Computed values

| Crystal | Symmetry | System | Method | Result |
|---|---|---|---|---|
| Ta₂Se₃ | #11 | biaxially strained by -3% in the (001) plane | OFR2 | DOS near EF (about ±0.2 eV) 0.414 states/eV per atom |
| A15 V₃Pt | #223 | uniaxial strain ∥ [111]: -2% | r2SCAN meta-GGA | DOS near EF (about ±0.2 eV) 1.351 states/eV per atom; E(ε) − E(0) 4.085 meV atom⁻¹; axial stress under uniaxial loading (tensile positive) -4.884 GPa |
| YWO₄ | #65 | - | TASK | DOS near EF (about ±0.2 eV) 0.394 states/eV per atom |
| Ta₃VC₄ | #221 | uniaxial strain ∥ [001]: +1.6% | TASK | DOS near EF (about ±0.2 eV) 0.429 states/eV per atom |
| MgNiGe₂ | #63 | - | HSE06 hybrid DFT | DOS near EF (about ±0.2 eV) 0.217 states/eV per atom |
| Sc₂MnFeIr₂Al₂ | #115 | - | PBEsol+SOC | DOS near EF (about ±0.2 eV) 0.637 states/eV per atom; maximum local spin moment 2.921 Bohr magnetons; maximum magnitude of the site-projected orbital moment 0.086 Bohr magnetons |
| KAg₃F₆ | #65 | - | DFT (PBEsol) | DOS near EF (about ±0.2 eV) 0.434 states/eV per atom |
| hexagonal ditungsten trinitride | - | 4.5 GPa | DFT-LDA | DOS near EF (about ±0.2 eV) 0.416 states/eV per atom |
| V₄ZnC₂As | #187 | uniaxial strain ∥ [112̄0]: -0.75% | HSE12s | DOS near EF (about ±0.2 eV) 0.398 states/eV per atom; E(ε) − E(0) 0.657 meV atom⁻¹; axial stress under uniaxial loading (tensile positive) -2.555 GPa |
| neptunium (Np) | #129 | - | BEEF-vdW | DOS near EF (about ±0.2 eV) 2.310 states/eV per atom; average electron speed at the Fermi level 2.070 10⁵ m/s; energy relative to the Pnma phase 65.65 meV atom⁻¹ |
| RbCuCoTe₂ | #119 | - | MS-PBEl | DOS near EF (about ±0.2 eV) 0.345 states/eV per atom; spin polarization near EF -11.13 %; maximum local spin moment 2.253 Bohr magnetons |
| Ta₃TiC₂Pb₂ | #156 | at the lattice parameters of Ta₃TiC₂Ge₂ | r2SCAN+SOC | DOS near EF (about ±0.2 eV) 0.357 states/eV per atom |
| Mn2SiGe | P21 | +1.6% biaxial strain in the (001) plane, other dimensions held | r2SCAN meta-GGA | DOS near EF (about ±0.2 eV) 0.417 states/eV per atom; spin polarization near EF -16.46 %; maximum local spin moment 2.554 Bohr magnetons |
| RuRh₃Co₂ | #156 | - | DFT (PBEsol) | DOS near EF (about ±0.2 eV) 1.264 states/eV per atom; spin polarization near EF -16.20 %; maximum local spin moment 1.696 Bohr magnetons |
| Nb₂Mo₅ | #12 | - | HSE06 hybrid DFT | DOS near EF (about ±0.2 eV) 0.413 states/eV per atom |
| Co₅Al | #123 | - | LDA (VWN) | DOS near EF (about ±0.2 eV) 1.278 states/eV per atom; spin polarization near EF -72.72 %; maximum local spin moment 1.742 Bohr magnetons |
| Ta₂WCo₅ | #47 | 8 GPa | r2SCAN meta-GGA | DOS near EF (about ±0.2 eV) 0.827 states/eV per atom |
| Ni₂Al₃ | #139 | uniaxial strain ∥ [100]: +2.4% | r2SCAN meta-GGA | DOS near EF (about ±0.2 eV) 0.248 states/eV per atom; E(ε) − E(0) 1.518 meV atom⁻¹; axial stress under uniaxial loading (tensile positive) 1.696 GPa |
| Ba₄O₃ | #166 | - | DFT (PBEsol) | DOS near EF (about ±0.2 eV) 0.371 states/eV per atom |
| Cu3Mg | Pm-3m | on the lattice of Cu3Ag | optB86b-vdW | DOS near EF (about ±0.2 eV) 0.308 states/eV per atom; G_VRH 43.83 GPa; Young's modulus (Voigt–Reuss–Hill average) 115.5 GPa; elastic modulus C11 135.4 GPa; elastic modulus C12 91.01 GPa; elastic modulus C44 68.91 GPa |
| RhIn₂ | #225 | - | SCAN | DOS near EF (about ±0.2 eV) 0.497 states/eV per atom; average electron speed at the Fermi level 8.762 10⁵ m/s |
| Sr4Zn | I4/mmm | - | AM05 | DOS near EF (about ±0.2 eV) 1.013 states/eV per atom |
| La₃Pt₂CuIn₃ | #189 | under +3% shear between [0001] and [11̄00] | DFT (PBEsol) | DOS near EF (about ±0.2 eV) 0.618 states/eV per atom; E(ε) − E(0) 3.256 meV atom⁻¹; shear stress component 1.519 GPa |
| Mn₃CoNi₄ | #123 | biaxially strained by -3% in the (001) plane | r2SCAN+SOC | DOS near EF (about ±0.2 eV) 0.995 states/eV per atom; maximum local spin moment 2.688 Bohr magnetons; maximum magnitude of the site-projected orbital moment 0.068 Bohr magnetons |